First-principles data

We ran r2SCAN+rVV10//rev-vdW-DF2 on the reaction 5 MoI4(g) + 8 SiH3CH3(g) → Mo5Si3(s) + 5 SiI4(g) + 8 H2(g) + 8 CH4(g) (remark: this method missed its lab check, putting depositions too far uphill) and found that its electronic energy of reaction is -12.92 eV, its thermodynamic driving force as ΔG of reaction at 200 °C, each gas at 1 bar is -15.58 eV, its thermodynamic driving force as ΔG of reaction at 300 °C, each gas at 1 bar is -16.16 eV and its thermodynamic driving force as ΔG of reaction at 400 °C, each gas at 1 bar is -16.73 eV. We ran ωB97M-V/SMD//B3LYP-D4 on the aqueous cleavage of the Si-N bond of Si(OSiH3)(NH2)2-NHSiH3 (a cluster model of silicon oxynitride) by water (helped by H3PO4) (3 further explicit waters, etchant at 1 mol/L, associative path) (remark: this method missed its lab check; probably overstates the barrier, as another protonated group would leave first; another of the molecules may react from a side branch more easily; ωB97M-V's Si-N barriers are far below those from measured etch rates) and found that its in vacuo electronic energy contribution to the free energy of activation at 25 °C is 141.3 kJ/mol, its continuum solvation term of the activation Gibbs energy ΔG‡ at 25 °C is -80.5 kJ/mol, its ZPE correction to the activation free energy at 25 °C is -1.4 kJ/mol, its thermal enthalpy component of the free energy barrier at 25 °C is -4.3 kJ/mol and its entropic barrier −TΔS‡ at 25 °C is 7.3 kJ/mol. When a Si dangling bond (backed by two Si and one Ge) with added SH near the interface of SiO2 on Si0.5Ge0.5(001) strained to Si (0.8 Å into the Si0.5Ge0.5 from interface 2) is calculated with HSE06 (remark: one site in one model; the site was built around H, so may be tight; a lower structure may be missing; its depth differs with its charge; not checked against measurements), the passivation reaction energy (negative if exothermic) exchanging atoms with orthorhombic S8 and H2 molecules (Fermi level at mid-gap of Si0.5Ge0.5) is -0.99 eV and the passivation energy ΔE_pass with H2S as precursor and 1/2 H2 as by-product (negative = exothermic), EF at midgap of Si0.5Ge0.5 is -0.57 eV. We ran ωB97X-D3(BJ) on the transition state of the gas-phase ligand exchange Pt(acac)2 + SiCl4 → Pt(acac)Cl + SiCl3OC(CH3)(CHC(CH3)(O)) (singlet path, step 2 of 2; acac: acetylacetonate) and found that its scissile Pt–O bond distance is 2.03 Å, its platinum-oxygen bond order from Mayer analysis for the bond that the reaction breaks is 0.49, its scissile Si–Cl bond distance is 2.25 Å, its silicon-chlorine bond order from Mayer analysis for the bond that the reaction breaks is 0.81, its Pt–Cl distance (bond formed in the reaction) is 2.31 Å and its Pt–Cl Mayer BO (bond made in the reaction) is 0.58. We ran LC-ωPBE-D3(BJ)/SMD//B3LYP-D4 on the aqueous cleavage of the Si-O bond of Si(OH)2F-OSiH3 (a cluster model of SiO2) by F⁻ (4 further explicit waters, etchant at 1 mol/L, associative path) (remark: this method missed its lab check; the change with temperature is unreliable) and found that its log10 k (Eyring, per bond, k in s⁻¹, 80 °C, 1 M etchant) is 0.9. When the ligand transfer F* + SnCl4 → Cl* + SnFCl3, which hands Cl to a top In atom (originally bonded to 6 F) on InF3(01-12) (in-plane supercell area: 1.17 nm2) is calculated with r2SCAN+rVV10 (remark: not checked against measurements), the adsorption energy before reaction (negative if bound) is -1.65 eV, the reaction energy ΔE = E(separated products) − E(separated reactants) is 0.01 eV, the energy of the adsorbed products relative to the separated reactants, before desorption is -0.52 eV and the energy to desorb the gaseous product is 0.53 eV. When a pair made of substitutional Nb on the Hf site and a native O interstitial in monoclinic HfO2 (space group P2_1/c) (charge 0, spin 1/2, about C1 symmetry, nucleus: O with 3 Hf at 2.05 to 2.10 Å, 4.4 Å from the atom with the most spin) is calculated with HSE06 (remark: this charge is never the stable one), the principal component of A(¹⁷O) with the smallest absolute value is -2.10 MHz, the ¹⁷O A-tensor eigenvalue of intermediate magnitude is -2.23 MHz, the ¹⁷O HFC principal value Aii (greatest in magnitude) is -11.0 MHz and the core correction A1c to the ¹⁷O Fermi-contact hyperfine coupling is 2.29 MHz. When the recoil ejection of GeCl from the surface of dimerized Ge(100) (2×1) with a single Cl chemisorbed on every dimer atom (kick 25° from the outward normal at a random open azimuth to the group GeCl as a whole, which has 3 Ge-Ge bonds to the surface and whose Ge lies 2.03 Å below the highest atom, 1.28 nm² cell at 0 K, one trajectory after a recoil of 6.356 eV, the departing fragment being the kicked atoms with any ligands that hung on them, less any that have broken away) is calculated with r2SCAN molecular dynamics, the fragment rise at 18.79 fs is 0.56 Å, the fragment rise at 36.4 fs is 1.01 Å, the fragment rise at 61.09 fs is 1.52 Å, the fragment rise at 91.37 fs is 2.06 Å, the fragment rise at 122.53 fs is 2.55 Å and the fragment rise at 158.26 fs is 3.06 Å. When the reaction CH3N(C)CH2C(CH3)O* + O* → CH3N(C)CH2C(CH2)O* + OH* on Ni(111) is calculated with RPBE//rev-vdW-DF2 (remark: not checked against measurements), the reaction energy with each species adsorbed separately is -0.03 eV. We ran CCSD(T)//ωB97X-D3(BJ) on gaseous SeCl(NMe2) (name: chloro(dimethylamido)selenium) (remark: not checked against measurements; the ion is at best metastable) and found that its IP_ad is 8.22 eV. When bulk AlP (F-43m) in which 1.56% of the phosphorus sites are occupied by tellurium (impurity density 3.8×10²⁰ cm⁻³) (neutral dopants in a periodic supercell, undoped r2SCAN lattice parameters, without SOC) is calculated with HSE06 on r2SCAN geometries (remark: this method missed its lab check), the theoretical doping-induced band gap change between the host-like band edges is -0.034 eV. We ran binary-encounter-Bethe (BEB) theory on G0W0 levels//ωB97X-D3(BJ) on gaseous AlMe3(C2H4) (name: (ethylene)trimethylaluminium) (remark: not checked against measurements) and found that its total ionisation cross section σ_ion for 10 eV electrons is 0.107 Å², its total ionisation cross section σ_ion for 12 eV electrons is 0.866 Å², its total ionisation cross section σ_ion for 15 eV electrons is 3.01 Å², its total ionisation cross section σ_ion for 20 eV electrons is 7.54 Å², its total ionisation cross section σ_ion for 30 eV electrons is 13.8 Å² and its total ionisation cross section σ_ion for 50 eV electrons is 18.4 Å².